First-principles data

freestanding (001)-oriented HfO2 thin film 6 cation layers thick, cut from the ferroelectric orthorhombic Pca2_1 phase, polar c axis, 1 H2O adsorbed on each surface per 26 Å² cell, surfaces labeled by the as-cut polarization by HSE06 on r2SCAN+rVV10 geometries (remark: not checked against measurements; the film left that phase as it relaxed, and what it became depends on the search; sensitive to the arrangement of H) -> vacuum level difference between the polar faces (positive minus negative) -0.48 eV